DFT (r2SCAN) run on Ge2SiSn5 (Cmm2), under biaxial strain of +1.5% in the (001) plane finished: longest center-to-vertex distance in the Si coordination polyhedron = 2.646 Å, out-of-plane strain ε_⊥ for the (001) orientation = -1.556 %
DFT-PBEsol run on Mo2PtRh (Pmmm) (remark: without LO-TO splitting) finished: highest Γ-point phonon frequency = 226 1/cm